Ga₅InAsSb₅ (space group P3m1, No. 156) | PBEsol | formation enthalpy: -0.14 eV per atom
CH₇P₇O₄ (space group Pc, No. 7) | HISS | calculated bandgap energy: 2.15 eV
Fe₂Ti₂Zr₂As₃ (space group Imm2, No. 44) | HSE06 | calculated bandgap energy: 0.00 eV
SrO2 (space group I4/mmm) | LDA | calculated minimum direct band gap: 2.695 eV